{"compound": "corundum-type gallium sesquioxide", "system": "substitutional chromium on the gallium site (Cr_Ga), using elemental reference phases for the atomic chemical potentials", "method": "r²SCAN with HSE06 band edges", "remark": "not checked against measurements", "formation energy with the Fermi level at midgap [eV]": -0.84, "most stable charge state with the Fermi level at midgap [e]": 0.00}
{"compound": "CH2CHCH2 adsorbed on Ir(111) precovered with 3.7 CH3C per nm²", "system": "1.61 nm² cell", "method": "optB88-vdW//rev-vdW-DF2", "remark": "the same calculation in rev-vdW-DF2 missed its lab check on clean surfaces; the clean surface's cell may differ in width", "E_ads − E_ads(clean surface), positive if weaker [eV]": 0.30}